r²SCAN+rVV10, for the best-conducting or the mean polarisation predicts that ZnPtY (Pnma, No. 62) has an energy of the lowest plasmon for the best-conducting or the mean polarisation of 13.19 eV.

r²SCAN, for the best-conducting or the mean polarisation predicts that HgMg$_{3}$ (P6$_{3}$/mmc, No. 194) has an energy of the lowest plasmon for the best-conducting or the mean polarisation of 10.32 eV.